Calculated properties

At the ωB97M-V/SMD//B3LYP-D4 with no outer waters level, the aqueous conversion of [La(HO2)3(H2O)3] (roughly tricapped trigonal prismatic, singlet, ligand bound by 3 O and 3 OH, protonated at coordinated O ×3) to [La(HO2)3(H2O)2] (square antiprismatic, singlet, ligand bound by 3 O and 3 OH, protonated at coordinated O ×3) (balanced by liquid water; ligand, in any protonation state: peroxide) (remark: not checked against measurements) shows a ΔG° at 25 °C of 2.2 kJ/mol.
At the ωB97M-V/SMD//B3LYP-D4 with 12 explicit outer waters and a learned potential's vibrations level, the octahedral-to-trigonal-bipyramidal conversion of singlet [MoO3F(H2O)2]⁻ into singlet [MoO3F(H2O)]⁻ in water (liquid water as the balancing species) (remark: not checked against measurements; unsure by about 10 kJ/mol) shows a ΔG° at 25 °C of 18.0 kJ/mol.
According to ωB97M-V/SMD//B3LYP-D4 with no outer waters, the aqueous conversion of [Fe(C2H8N2)(OH)(H2O)3]²⁺ (octahedral, sextet, ligand bound by 2 amine N) to [Fe(C2H9N2)(OH)2(H2O)3]²⁺ (octahedral, sextet, ligand bound by 1 amine N, protonated at amine N) (balanced by liquid water; ligand, in any protonation state: ethylenediamine) (remark: not checked against measurements) has a ΔG° at 25 °C of 20.0 kJ/mol.
At the PBE0-D3(BJ)/SMD//B3LYP-D4 with no outer waters level, the aqueous conversion of [Sr(C2O4)(H2O)6] (square antiprismatic, singlet, ligand bound by 2 carboxyl O) to [Sr(C2O4)(H2O)7] (square antiprismatic, singlet, ligand bound by 1 carboxyl O) (balanced by liquid water; ligand, in any protonation state: oxalate) (remark: not checked against measurements) shows a ΔG° at 25 °C of 12.9 kJ/mol.